First-principles data

When Tl (111) (Im-3m) (film thickness 12.6 Å) is calculated with RPBE, the WF is 3.4 eV. In experiments on Tl (β, Im-3m), the work function is 3.78 eV (polycrystal, 533 K, photoemission). We ran GGA-PBE on ZrTiSi4 (110) (F222) (film thickness 4.3 Å) (remark: doubtful) and found that its WF is 3.6 eV. When a 2D slab of TaWSe4 is calculated with GGA-PBEsol, the WF is 5.4 eV. We ran GGA-PBE on Sc3AlN4 (11-20) (R-3m) (film thickness 4.7 Å) and found that its WF is 3.3 eV. We ran LDA on a (0001)-oriented film of Au2InGa2 (~13 Å thick, indexed on the ordered crystal's axes, outermost Ga replaced by Sn) and found that its WF is 4.4 eV. We ran GGA-PBE on CaSb2 (100) (Cmcm) (film thickness 9.1 Å) and found that its WF is 3.6 eV. We ran GGA-PBE on CoNiSi2As2 (11-20) (R3m) (film thickness 4.1 Å) and found that its WF is 4.7 eV. We ran vdW-DF-cx on the (001) surface of MoCr2Si6 (C222) (19.3 Å film) (remark: doubtful) and found that its WF is 4.4 eV. When a Cl-on-Se substitution (Cl_Se) (site 1 of 3) in a sheet of HfSSe (on 1 of 9 sublattice sites) is calculated with GGA-PBE (remark: doubtful), the WF is 5.0 eV. When a (001) film of NiSi (about 11 Å thick) is calculated with revPBE, the WF is 4.3 eV. When B2 FeCo (110) (film thickness 9.9 Å) is calculated with GGA-PBEsol, the WF is 5.0 eV. We ran rev-vdW-DF2 on the (111) surface of Ag (Fm-3m) (18.7 Å film) and found that its WF is 4.7 eV. In experiments on it, the work function is 4.5 eV (single crystal, (111) face, 298 K, UPS secondary electron cutoff).